Formula; System; Functional; Remark; Result
non-crystalline In-Ga oxide of metal composition In:Ga = 2:1; "O atom (neighbours Ga at 1.94 Å (which has 5 O), In at 2.01 Å (5 O), In at 2.06 Å (4 O); 3.83 Å from the defect) at interstitial H (charge -1; as H on metal; nearest metals In at 1.9 Å, In at 1.9 Å, In at 2.8 Å, In at 3.0 Å and In at 3.3 Å)"; HSE06 ΔSCF on r2SCAN geometries; "not checked against measurements; a learned potential made the glass; usually not the lowest form at this charge; includes a lasting rearrangement of the glass; without the cell's charged background, about 0.2 eV higher per unit of positive charge"; O 1s BE shift vs. mean O BE of the defect-free film -0.35 eV
amorphous In-Ga-Zn oxide (In:Ga:Zn = 2:1:1); "O atom (neighbours In at 2.08 Å (which has 5 O), In at 2.16 Å (6 O), In at 2.19 Å (6 O); 2.93 Å from the defect) at an O vacancy holding one H (charge -1; as H on metal; the missing O was bonded to 1 In and 2 Ga; nearest metals Ga at 1.8 Å, In at 2.1 Å, Ga at 2.7 Å, In at 3.2 Å and Zn at 3.3 Å)"; HSE06 ΔSCF on r2SCAN geometries; "not checked against measurements; a learned potential made the glass; it may ionize in a larger cell; metals trap two of the electrons, and in HSE06 such forms are almost never as stable as charge +1; includes a lasting rearrangement of the glass; without the cell's charged background, about 0.2 eV higher per unit of positive charge"; O 1s BE shift vs. mean O BE of the defect-free film -0.91 eV
a-Al2O3/a-InGaZnO4 stack; "O atom (bonded to 1 H at 0.97 Å, 1 Ga at 1.86 Å and 1 Al at 2.06 Å; bonded to the added H; 0.7 Å into the amorphous InGaZnO4 from the interface) at an O vacancy with added 2 H (charge +4; 1.8 Å into the amorphous InGaZnO4 from the interface) in a stack"; HSE06 ΔSCF; "atoms' shifts narrowly missed their lab check; one small model of the interface; includes a wider rearrangement of the stack; atoms move off their sites; the passivant doesn't stay bonded at the defect; the defect has rebonded away from its first site"; E_B(O 1s, with defect) − E_B(O 1s, same atom without defect) 3.42 eV
amorphous In-Ga oxide (In:Ga = 1:1); "O atom (neighbours Ga at 1.84 Å (which has 4 O), Ga at 2.01 Å (5 O), In at 2.08 Å (6 O); 2.77 Å from the defect) at an O vacancy (charge +2; the missing O was bonded to 2 In and 1 Ga; nearest metals In at 2.1 Å, In at 2.4 Å, Ga at 2.6 Å, Ga at 3.6 Å and In at 3.7 Å)"; r2SCAN ΔSCF; "not checked against measurements; a learned potential made the glass; includes a lasting rearrangement of the glass; without the cell's charged background, about 0.2 eV higher per unit of positive charge"; O 1s BE shift vs. mean O BE of the defect-free film -0.61 eV
amorphous In-Ga-Zn oxide (In:Ga:Zn = 1:1:2); "O atom (neighbours Ga at 1.82 Å (which has 4 O), Ga at 1.82 Å (4 O), In at 2.21 Å (6 O); 2.55 Å from the defect) at an O vacancy holding one H (charge +1; as H on metal; the missing O was bonded to 1 Ga and 2 Zn; nearest metals Zn at 1.7 Å, Zn at 1.8 Å, Ga at 2.6 Å, Zn at 3.1 Å and Ga at 3.2 Å)"; HSE06 ΔSCF on r2SCAN geometries; "not checked against measurements; a learned potential made the glass; without the cell's charged background, about 0.2 eV higher per unit of positive charge"; O 1s BE shift vs. mean O BE of the defect-free film 0.26 eV
a-Al2O3/a-InGaZn4O7 stack; "O atom (bonded to 1 H at 0.96 Å, 2 Zn at 1.97 to 2.08 Å and 1 In at 2.22 Å; bonded to the added H; 2.9 Å into the amorphous InGaZn4O7 from the interface) at Al on Zn's site with added H (charge +2; 2.2 Å into the amorphous InGaZn4O7 from the interface) in a stack"; r2SCAN ΔSCF on HSE06 geometries; "atoms' shifts narrowly missed their lab check; one small model of the interface; includes a wider rearrangement of the stack"; O 1s CLS vs. mean BE inside defect-free a-InGaZn4O7 2.03 eV
TiN(001)/m-HfO2(010)/TiN(001) stack; "O atom (bonded to 4 Hf at 2.18 to 2.65 Å; 2.1 Å from the defect's centre; 3.8 Å into the monoclinic HfO2(010) from the electrode's outer plane) at interstitial H (1.7 Å into the monoclinic HfO2(010) from the electrode's outer plane) in a stack"; LAK ΔSCF on r2SCAN geometries; "atoms' shifts narrowly missed their lab check; one small model of the interface; the stack has a lower, rebuilt form; includes a wider rearrangement of the stack; atoms move off their sites"; E_B(O 1s, with defect) − E_B(O 1s, same atom without defect) -0.96 eV
amorphous In-Ga-Zn-O (In:Ga:Zn = 4:2:3); O atom (neighbours Ga at 1.83 Å (which has 4 O), Zn at 1.96 Å (4 O), In at 2.10 Å (5 O)), undefected host, quenched structure no. 6; LAK ΔSCF on r2SCAN geometries; "not checked against measurements; a learned potential made the glass"; O 1s BE shift vs. mean O BE of the defect-free film 0.18 eV
a-HfO2/a-In2O3 stack; "O atom (bonded to 3 In at 2.03 to 2.10 Å; 1.6 Å into the amorphous In2O3 from the interface) in a stack"; PBEsol ΔSCF on HSE06 geometries; "atoms' shifts narrowly missed their lab check; one small model of the interface"; "E_B − ⟨E_B⟩ for O 1s (average taken inside the amorphous In2O3) -0.47 eV; initial-state shift ΔE_B of the O 1s level relative to its mean in the interior of the amorphous In2O3 -0.58 eV; electronic relaxation contribution to the O 1s BE shift from the average over interior oxygen atoms of the amorphous In2O3 0.11 eV"
surface-hydroxylated m-ZrO2(-111) (4.5 OH_br/nm²); "O atom (in C9H17N2O3Zr; bonded to O and C; one of 2 alike) of the adsorbed product of the step O-Zr(C5H5)(NMe2)2* + O3 → O-Zr(NMe2)2(C5H5O3)* (earlier: ZrCp(NMe2)3 binds at O-H and loses NMe2 as HNMe2), adsorbed at an areal density of 0.75/nm²"; PBEsol ΔSCF on r2SCAN+rVV10 geometries; "not checked against measurements; the product may have lower forms; less sure, as electrons probably drifted into a level that the hole pulls down"; O 1s binding energy shift relative to O bonded to O in gas-phase O3 -3.65 eV
hexagonal lanthanum oxide; point defect Sb_La, charge 0, atom: O with 1 Sb at 2.05 Å and 3 La at 2.43 Å, 2.1 Å from the defect; PBEsol ΔSCF on r2SCAN geometries; such values missed their lab check; "O 1s core-level shift relative to the same site in the perfect crystal 0.52 eV; O 1s XPS chemical shift vs. the mean of all oxygen sites in the defect-free crystal 0.65 eV"
amorphous In-Ga-Zn-O (In:Ga:Zn = 1:3:2); "O atom (neighbours Ga at 1.82 Å (which has 4 O), Zn at 1.94 Å (4 O), Ga at 1.97 Å (4 O); 2.6 Å from the defect) at interstitial H (charge -1; as H on metal; nearest metals Ga at 1.6 Å, Zn at 1.8 Å, Ga at 3.0 Å, Ga at 3.3 Å and Zn at 3.4 Å)"; HSE06 ΔSCF on r2SCAN geometries; "not checked against measurements; a learned potential made the glass; usually not the lowest form at this charge; without the cell's charged background, about 0.2 eV higher per unit of positive charge"; O 1s BE shift vs. mean O BE of the defect-free film -0.18 eV